Pt2TiTeSe5 (Cm) | HSE06 | calculated bandgap: 0.00 eV
cyclohexasulfur (S), (11$\bar{2}$0) plane strained biaxially by -2.25% | HSE06+D3 | onset energy of strong light absorption (abs. coeff. 10/μm): 4.303 eV | reflectance R at λ = 589 nm: 14.43 % | refractive index n (λ = 589 nm): 2.225 | Im(ñ) at 589 nm: 0.000 | refractive index n (λ = 193 nm): 2.053 | Im(ñ) at 193 nm: 0.917; vs measured: unstrained S (orthorhombic, Fddd): refractive index 2.04 (at 589 nm)
Nb$_{3}$Co$_{2}$Cu (P4/mmm, No. 123) | MACE-MPA-0 (machine-learned potential) | minimum optical phonon frequency ω$_{min}$ at the Γ point (imaginary modes negative): 70.72 1/cm
CuAu-ordered CuGaTe$_{2}$ | HSE06 | calculated smallest valence-to-conduction band gap at the same k-point: 0.741 eV | median energy of optical excitations: 4.535 eV; vs measured: CuGaTe2 (chalcopyrite, I-42d): band gap 1.23 eV
YPd$_{2}$Tl$_{3}$ (P6/mmm, No. 191) | rev-vdW-DF2 | enthalpy of formation: -0.09 eV/atom
AuScO$_{2}$ (R$\bar{3}$m, No. 166), at the lattice parameters of AgScO$_{2}$ | PBEsol+U | m$_{h}$* (harmonic average over directions): 0.345 mₑ | polycrystalline shear modulus in the Voigt-Reuss-Hill approximation: 47.62 GPa | Hill-averaged Young's modulus: 129.0 GPa | elastic stiffness constant C$_{11}$: 212.3 GPa | elastic stiffness constant C$_{12}$: 77.35 GPa
BaSrAg$_{2}$PSb (Imm2, No. 44) | SevenNet-0 (machine-learned potential) | minimum optical phonon frequency ω$_{min}$ at the Γ point (imaginary modes negative): 38.76 1/cm
Cs$_{2}$TaOCl$_{5}$ (I4mm, No. 107) | HSE06 | calculated bandgap: 4.15 eV